CrRh4CoAl2 (space group P4/mmm); DFT (r2SCAN); D(E) averaged from about 0.2 eV below to about 0.2 eV above E_F: 0.494 states/eV per atom; spin polarisation near the Fermi level: 46.44 %; largest atomic spin magnetic moment: 2.491 Bohr magnetons
Sr2VS4 (space group I4/mmm); PBEsol+DMFT; largest lasting magnetic moment of any d shell in the paramagnetic regime: 0.775 Bohr magnetons; largest unscreened (instantaneous) d-shell local moment: 1.873 Bohr magnetons; quasiparticle mass renormalization: 1.754
Co2AlSn (space group P4/mmm), P4/mmm order with 33% unlike pairs; DFT (PBEsol); D(E) averaged from about 0.4 eV below to about 0.4 eV above E_F: 0.543 states/eV per atom; spin polarisation near the Fermi level: 3.58 %; largest atomic spin magnetic moment: 0.651 Bohr magnetons; ΔE relative to the P4/mmm ordered structure (67% unlike pairs): 8.454 meV atom⁻¹
Sr3NiAs2O9 (space group P-3m1); r2SCAN+SOC; D(E) averaged from about 0.4 eV below to about 0.4 eV above E_F: 0.256 states/eV per atom; largest atomic spin magnetic moment: 1.688 Bohr magnetons; largest orbital moment magnitude on any atom: 0.090 Bohr magnetons